DFT results

Ag2 Ge1 O5 Ti1 [No. 36] by r²SCAN → effective mass of electrons 0.46 m₀
fredrikssonite (Mg2MnO2(BO3)) by r2SCAN+U → effective mass of electrons 2.50 m₀
Sr3LaMnCrO8 [Amm2] by r2SCAN+U → effective mass of electrons 0.71 m₀
B4 Fe1 Li4 Mn3 O12 [No. 1] by r2SCAN+U → effective mass of electrons 0.76 m₀